r2SCAN gives the Th-Tc-Co compound Th₂TcCo₃ in C2/m a formation energy of -0.1 eV/atom. r²SCAN+rVV10 predicts that Y2Cr2S5 in Pnma has a formation energy of -1.7 eV/atom. r²SCAN+rVV10 predicts that the bismuth magnesium oxide BiMg₃O₅ in P-1 has a formation energy of -2.3 eV/atom. r²SCAN+rVV10 gives the rhodium tantalum molybdenum oxide RhTaMoO₇ in P2₁/c a formation energy of -2.1 eV/atom. r²SCAN+rVV10 predicts that InSi₂Sb in Pc has a formation energy of -0.1 eV/atom. r²SCAN+U+rVV10 predicts that NaFeO(SeO3) in P212121 has a formation energy of -1.4 eV/atom. r²SCAN+rVV10 predicts that the niobium iron carbide NbFe₂C₂ in P-1 has a formation energy of 0.1 eV/atom. r2SCAN predicts that BaSnSb₂S₆ in C2/c has a formation energy of -0.8 eV/atom.